Simulation summary

We ran rev-vdW-DF2 on r2SCAN+rVV10 geometries on unsupported single-layer h-BN containing one B monovacancy (V_B) with a single Br atom on it (position: landing site) and found that its size of the largest atomic moment that opposes the main one (in its PAW sphere) is 0.52 μB and its size of the largest atomic moment (in its PAW sphere) is 0.52 μB.